Simulation summary

1. hafnium osmium silicide (HfOsSi) (space group P-62m), relaxed using the r2SCAN functional: r2SCAN ballistic-limit conductance per cross-sectional area, current crossing the (0001) plane 0.811 ×10¹⁵ S/m², ballistic-limit conductance per cross-sectional area, current crossing the (10-10) plane 0.264 ×10¹⁵ S/m², ballistic-limit conductance per cross-sectional area, current crossing the (11-20) plane 0.262 ×10¹⁵ S/m², ballistic-limit conductance per cross-sectional area, current crossing the (10-11) plane 0.709 ×10¹⁵ S/m²
2. sodium palladium hydride (Na2PdH2) (space group I4/mmm), relaxed using the r2SCAN functional: PBEsol ballistic-limit conductance per cross-sectional area, current crossing the (001) plane 0.0372 ×10¹⁵ S/m², ballistic-limit conductance per cross-sectional area, current crossing the (100) plane 0.172 ×10¹⁵ S/m², ballistic-limit conductance per cross-sectional area, current crossing the (110) plane 0.178 ×10¹⁵ S/m², ballistic-limit conductance per cross-sectional area, current crossing the (101) plane 0.165 ×10¹⁵ S/m², ballistic-limit conductance per cross-sectional area, current crossing the (111) plane 0.174 ×10¹⁵ S/m²
3. Pd2In3 (space group P-3m1), r2SCAN structure: PBEsol ballistic-limit conductance per cross-sectional area, current crossing the (0001) plane 0.419 ×10¹⁵ S/m², ballistic-limit conductance per cross-sectional area, current crossing the (10-10) plane 0.542 ×10¹⁵ S/m², ballistic-limit conductance per cross-sectional area, current crossing the (11-20) plane 0.528 ×10¹⁵ S/m², ballistic-limit conductance per cross-sectional area, current crossing the (10-11) plane 0.520 ×10¹⁵ S/m²
4. Sc3Cu4Ge4 (space group Immm), r2SCAN structure, axes a < b < c: HSE06 ballistic-limit conductance per cross-sectional area, current crossing the (111) plane 0.289 ×10¹⁵ S/m²
5. CsCl-type LuAu, relaxed using the r2SCAN functional: r²SCAN + spin-orbit coupling ballistic-limit conductance per cross-sectional area, current crossing the (001) plane 0.591 ×10¹⁵ S/m², ballistic-limit conductance per cross-sectional area, current crossing the (110) plane 0.668 ×10¹⁵ S/m², ballistic-limit conductance per cross-sectional area, current crossing the (111) plane 0.715 ×10¹⁵ S/m²
6. hafnium copper silicide (HfCuSi) (space group Pnma), relaxed using the r2SCAN functional, b the shortest axis and c the longest: LAK ballistic-limit conductance per cross-sectional area, current crossing the (111) plane 0.397 ×10¹⁵ S/m²
7. Tl2PdSe2 (space group Pbam), r2SCAN structure, axes c < a < b: r²SCAN + spin-orbit coupling (remark: without dispersion, so weakly bound layers or chains may lie too far apart; its Fermi surface is small, so slight doping could change this greatly; it has a gap, or nearly one, in some functional, so may be no metal) ballistic-limit conductance per cross-sectional area, current crossing the (111) plane 0.0201 ×10¹⁵ S/m²
8. Y3Zn11 intermetallic (space group Immm), r²SCAN geometry, a < b < c setting: HSE06 ballistic-limit conductance per cross-sectional area, current crossing the (001) plane 0.407 ×10¹⁵ S/m², ballistic-limit conductance per cross-sectional area, current crossing the (100) plane 0.561 ×10¹⁵ S/m², ballistic-limit conductance per cross-sectional area, current crossing the (010) plane 0.384 ×10¹⁵ S/m², ballistic-limit conductance per cross-sectional area, current crossing the (110) plane 0.540 ×10¹⁵ S/m², ballistic-limit conductance per cross-sectional area, current crossing the (101) plane 0.552 ×10¹⁵ S/m², ballistic-limit conductance per cross-sectional area, current crossing the (011) plane 0.409 ×10¹⁵ S/m²
9. BaAu2 intermetallic (space group P6/mmm), relaxed using the r2SCAN functional: PBEsol ballistic-limit conductance per cross-sectional area, current crossing the (0001) plane 0.207 ×10¹⁵ S/m², ballistic-limit conductance per cross-sectional area, current crossing the (10-10) plane 0.343 ×10¹⁵ S/m², ballistic-limit conductance per cross-sectional area, current crossing the (11-20) plane 0.343 ×10¹⁵ S/m², ballistic-limit conductance per cross-sectional area, current crossing the (10-11) plane 0.311 ×10¹⁵ S/m²
10. Pd2Si (space group P-62m), r2SCAN structure: PBEsol ballistic-limit conductance per cross-sectional area, current crossing the (0001) plane 0.479 ×10¹⁵ S/m², ballistic-limit conductance per cross-sectional area, current crossing the (10-10) plane 0.351 ×10¹⁵ S/m², ballistic-limit conductance per cross-sectional area, current crossing the (11-20) plane 0.360 ×10¹⁵ S/m², ballistic-limit conductance per cross-sectional area, current crossing the (10-11) plane 0.440 ×10¹⁵ S/m²
11. Mg5Ga2 (pentamagnesium digallide) (space group Ibam), DFT-r2SCAN optimised structure, c0 < a0 < b0: HSE06 ballistic-limit conductance per cross-sectional area, current crossing the (111) plane 0.463 ×10¹⁵ S/m²
12. NbNi3 (space group Pmmn), r2SCAN structure, axes a < c < b: r²SCAN + spin-orbit coupling ballistic-limit conductance per cross-sectional area, current crossing the (001) plane 0.356 ×10¹⁵ S/m², ballistic-limit conductance per cross-sectional area, current crossing the (100) plane 0.595 ×10¹⁵ S/m², ballistic-limit conductance per cross-sectional area, current crossing the (010) plane 0.651 ×10¹⁵ S/m², ballistic-limit conductance per cross-sectional area, current crossing the (110) plane 0.597 ×10¹⁵ S/m², ballistic-limit conductance per cross-sectional area, current crossing the (101) plane 0.528 ×10¹⁵ S/m², ballistic-limit conductance per cross-sectional area, current crossing the (011) plane 0.528 ×10¹⁵ S/m²
13. purple plague (AuAl2) (space group Fm-3m), r2SCAN structure: r²SCAN + spin-orbit coupling ballistic-limit conductance per cross-sectional area, current crossing the (001) plane 0.644 ×10¹⁵ S/m², ballistic-limit conductance per cross-sectional area, current crossing the (110) plane 0.655 ×10¹⁵ S/m², ballistic-limit conductance per cross-sectional area, current crossing the (111) plane 0.700 ×10¹⁵ S/m²
14. half-Heusler MgCuSn: r²SCAN + spin-orbit coupling (remark: not checked against measurements) ballistic-limit conductance per cross-sectional area, current crossing the (001) plane 0.686 ×10¹⁵ S/m², ballistic-limit conductance per cross-sectional area, current crossing the (110) plane 0.676 ×10¹⁵ S/m², ballistic-limit conductance per cross-sectional area, current crossing the (111) plane 0.704 ×10¹⁵ S/m², ballistic conductance per area, mean over all planes 0.689 ×10¹⁵ S/m²
15. Ba3Ga2Al3 intermetallic (space group P63/mmc), relaxed using the r2SCAN functional: PBEsol ballistic-limit conductance per cross-sectional area, current crossing the (0001) plane 0.276 ×10¹⁵ S/m², ballistic-limit conductance per cross-sectional area, current crossing the (10-10) plane 0.222 ×10¹⁵ S/m², ballistic-limit conductance per cross-sectional area, current crossing the (11-20) plane 0.222 ×10¹⁵ S/m², ballistic-limit conductance per cross-sectional area, current crossing the (10-11) plane 0.242 ×10¹⁵ S/m²
16. CaRh2Ge2 (space group I4/mmm), r2SCAN structure: r²SCAN + spin-orbit coupling ballistic-limit conductance per cross-sectional area, current crossing the (001) plane 0.478 ×10¹⁵ S/m², ballistic-limit conductance per cross-sectional area, current crossing the (100) plane 0.368 ×10¹⁵ S/m², ballistic-limit conductance per cross-sectional area, current crossing the (110) plane 0.366 ×10¹⁵ S/m², ballistic-limit conductance per cross-sectional area, current crossing the (101) plane 0.391 ×10¹⁵ S/m², ballistic-limit conductance per cross-sectional area, current crossing the (111) plane 0.374 ×10¹⁵ S/m²